Ni3Al (space group Pm-3m), C trapped at a vacancy of Ni, C next to 5 Ni, including the vacancy's formation, C taken from CH4 with release of H2, removed Ni referred to the pure element by PBEsol on rescaled r2SCAN geometries (remark: not checked against measurements; run without spin, though r2SCAN would give the crystal moments) => energy of solution ΔE_sol (ZPE not included) 2.36 eV, dissolution energy with r2SCAN zero-point correction 1.83 eV
amorphous indium-gallium oxide (3:1 In:Ga), O atom (bonded to 3 In; 3.64 Å from the defect) at an O vacancy (charge 0; the missing O was bonded to 3 In and 1 Ga; nearest metals In at 1.9 Å, In at 2.2 Å, In at 2.5 Å, Ga at 3.1 Å and Ga at 3.5 Å) by LAK on r2SCAN geometries (remark: such values missed their lab check; a learned potential made the glass; it may ionize in a larger cell; includes a lasting rearrangement of the glass) => C_Q (e²qQ/h) of ¹⁷O 3.82 MHz
HCOOH on alpha-cristobalite SiO2(101) bearing 4.9 surface F per nm², coverage 0.61 per nm², intact by ωB97M-V//r2SCAN+rVV10 (remark: not checked against measurements) => adsorbate binding energy Eb (more negative = stronger binding) -0.46 eV
amorphous TiO2 with 4.1 OH per nm², reaction O-H* + HfCl4 → O-HfCl3* + HCl at a full inhibitor layer of acetic acid (bound by AcOH + OH* → C2H3O2* + H2O; 4.1 per nm²), less one molecule per cell,, 1.46 nm² cell, gas at 10 Pa by transition-state theory on HSE06-D3(BJ)//r2SCAN+rVV10 (remark: not checked against measurements; one patch of a glass that a learned potential made; with estimated vibrations) => base-10 logarithm of the per-site net rate in s⁻¹ at 150 °C, assuming no competing reactions 4.2, base-10 logarithm of the per-site net rate in s⁻¹ at 250 °C, assuming no competing reactions 4.1, base-10 logarithm of the per-site net rate in s⁻¹ at 350 °C, assuming no competing reactions 4.1
single Cu adatom on NH-covered TiN(111) (θ_NH = 1 ML, occupying the next N layer's sites), unreacted with the surface by r2SCAN+rVV10 (remark: this method missed its lab check; an idealized termination) => binding energy relative to the free atom (positive = bound) 2.08 eV
yttrium–niobium neutral-atom pair in isolation, lowest electronic state found, relative to the separate atoms by scalar-relativistic ωB97M-V (remark: not checked against measurements) => potential energy of interaction with the atoms 1.4 Å apart 31.13 eV, potential energy of interaction with the atoms 1.5 Å apart 18.58 eV, potential energy of interaction with the atoms 1.6 Å apart 10.46 eV, potential energy of interaction with the atoms 1.8 Å apart 2.241 eV, potential energy of interaction with the atoms 2 Å apart -0.412 eV, potential energy of interaction with the atoms 2.2 Å apart -1.291 eV
O vacancy–SH complex near the amorphous SiO2/amorphous InGaZnO4 interface (model 2), 1.2 Å into the amorphous InGaZnO4 from interface 1 by HSE06 (remark: one site in one model; the passivant doesn't stay bonded at the defect) => net spin moment of the cell at charge +1 0.00 μ_B
carbon at the coincidence-lattice interface of rhodium (111) with the nitrogen-terminated (0001) face of WC-type TaN, one solute atom per 1.00 nm², matched at 16:13 surface cells, rotated by 13.9°, TaN strained by 1.5% and 1.5% by RPBE (remark: the same calculation in r2SCAN missed its lab check; an idealized interface, with no sites tried inside the TaN; the fracture surfaces are metastable) => ΔW_sep per solute atom (Rice-Wang), solute on the Rh fracture surface, negative for embrittlement -0.29 eV
EtCOOH adsorbed on bare RuO2(110), coverage 0.85 per nm², intact by r2SCAN+rVV10 (remark: the slab's magnetism is unchecked; the slab's magnetism is probably much exaggerated; at best metastable, as a reacted form is lower in r2SCAN+rVV10) => Bader charge on the adsorbate (net, positive for electron loss) 0.07 e, adsorbate-induced work function change -0.61 eV, adsorbate spin magnetic moment from Hirshfeld partitioning (absolute value) 0.00 μ_B
monoclinic HfO2 (space group P21/c), tantalum-for-hafnium substitution, charge -1, spin 1, about C1 symmetry, nucleus: O with 3 Hf at 2.12 to 2.24 Å and 1 Ta at 2.21 Å, 2.21 Å from the atom with the most spin by HSE06 => smallest-magnitude principal value of the ¹⁷O hyperfine tensor 1.99 MHz, principal component of A(¹⁷O) with the second-largest magnitude -4.35 MHz, largest-magnitude principal value of the ¹⁷O hyperfine tensor 5.21 MHz, core correction A1c to the ¹⁷O Fermi-contact hyperfine coupling 1.05 MHz
CoCp adsorbed on Co/Si-terminated CoSi(100) by optB88-vdW//rev-vdW-DF2 (remark: the same calculation in rev-vdW-DF2 missed its lab check) => energy of formation from Co(s), CH4(g) and H2(g) 4.30 eV
polar orthorhombic (Pca21) ZrO2 with Ti on 6.25% of the cation sites, clamped to the polar phase's (001) plane at -2% biaxial strain, in its own lowest orientation, one quasi-random Zr30Ti2O64 cell by r²SCAN (remark: not checked against measurements) => energy relative to the polar orthorhombic Pca2_1 film -14.6 meV per formula unit
wurtzite GaN, lithium-for-gallium substitution, in its lowest form at each charge by DD-r2SCAN (remark: not checked against measurements) => ΔV_rel (q = -2, EF = EV) 1.7 Å3, V_rel (q = -2, EF = CBM) -10.3 Å3, formation energy shift per percent of tensile biaxial (001) strain, q = -2, at EF = EV 10 meV/%, dE^f/dε under [100] uniaxial tension, charge state -2, EF = EV 3 meV/%
the gas-phase protolysis TiF4 + H2O2 → Ti(OOH)F3 + HF by ωB97X-D3(BJ) => length of the first reactant's titanium–fluorine bond undergoing reaction 1.74 Å, Ti–F Mayer bond order in the first reactant (reacting bond) 0.98, Ti Hirshfeld charge (first reactant) 0.84 e, length of the reacting H–O bond in the second reactant 0.97 Å, Mayer bond order of the second reactant's reacting hydrogen–oxygen bond 0.98
dissociative (e,2e) reaction of gas-phase IrCl(OH) leading to neutral Ir(OH) and the Cl⁺ ion by r2SCAN-D4//ωB97X-D3(BJ) (remark: not checked against measurements) => 0 K thermochemical threshold energy 17.23 eV
gas-phase reaction WOF4(OH2) → WOF4 + H2O by a collision-limit estimate on ωB97M-V//PBE0-D3(BJ) (remark: not checked against measurements) => log10 of the upper limit to the high-pressure-limit rate constant (s⁻¹) at 200 °C 8.5, log10 of the upper limit to the high-pressure-limit rate constant (s⁻¹) at 300 °C 9.9, log10 of the upper limit to the high-pressure-limit rate constant (s⁻¹) at 400 °C 10.8
P at the Σ19 (116)[1-10] symmetric tilt grain boundary in bcc Mo, most stable site, one solute atom per 0.61 nm² by r²SCAN => shortest P-Mo distance from the solute 2.48 Å, net atomic charge of the P solute (Bader) -1.20 e, Voronoi atomic volume of segregated P 13.5 Å3
clean Si(001)-(2×1) with a subsurface C atom under the reaction site, reaction AsH3(g) → AsH2* + H* (dissociative adsorption) at the two atoms of one dimer (bare Si and bare Si), 2.36 nm² cell by transition-state theory on r2SCAN+rVV10 (remark: this method missed its lab check on barriers) => log10 of the rate constant in s⁻¹ from the adsorbed state at 800 °C 10.5, log10 of the rate constant in s⁻¹ from the adsorbed state at 1000 °C 10.8
an isolated pair of neutral Br and Y atoms, lowest electronic state found, spin-unrestricted by scalar-relativistic Hartree-Fock (remark: unlike r2SCAN's) => N↑ − N↓ at 1.1 Å separation 4, N↑ − N↓ at 1.4 Å separation 0.00
w-AlN:B with B at 16.7% of cation sites, (0001) film at +2% biaxial strain, one quasi-random Al40B8N48 cell, lowest unconstrained path found for polarization reversal in 48 formula units by r2SCAN+rVV10 (remark: not checked against measurements) => polarisation switching barrier 75.6 meV per formula unit
R3m InGaZnO4 with 11.1% of the In atoms replaced by Ge (1.4×10²¹ cm⁻³), crystal with Ga and Zn in separate layers, periodic array of neutral dopants, at the undoped r2SCAN lattice, no spin-orbit coupling by TASK on r2SCAN geometries (remark: the same calculation in HSE06 missed its lab check) => m_opt,∥c (undoped host, RBA, matched electron concentration) 0.557 m_0, optical mass tensor component normal to c for undoped host bands rigidly filled to the same electron density 0.444 m_0
O_Al in Al3Sc(111) (Al/Sc-terminated, site depth 2.5 Å), O relaxes off the site by r2SCAN+rVV10 on rescaled rev-vdW-DF2 geometries (remark: the same calculation in rev-vdW-DF2 missed its lab check on pure metals; metastable, as the impurity lies lower away from the site) => ΔE for host + H2O(g) → host with O replacing one Al + H2(g) + Al(s) 0.23 eV, ΔE_seg (this site minus the equivalent site at 4.9 Å depth) -0.19 eV
monoclinic O2Zr (space group P21/c), ruthenium-for-zirconium substitution, net spin 3 μB at charge +1 and 2 μB at charge 0 by HSE06 (remark: such values missed their lab check) => luminescence band width at 0 K for capture of an electron by the defect with charge +1 0.52 eV
zinc-blende InSb (space group F-43m), interstitial fluorine atom, with the pure elements as reservoirs by rev-vdW-DF2 with HSE06 band edges (remark: an unsure finite-size correction; a lower state may be missing; not checked against measurements) => defect formation energy with EF halfway between the VBM and CBM -2.53 eV, favoured charge state with the Fermi energy at the middle of the band gap -1 e